DFT results

Ca<sub>3</sub>GaO (Pm-3m, cubic), +1.6% (001) biaxial strain
functional: LDA
remark: doubtful: the k-mesh, or the interpolation on it, may be too coarse
E<sub>strained</sub> − E<sub>unstrained</sub>: 2.917 meV/atom
average in-plane stress (tensile positive): 1.442 GPa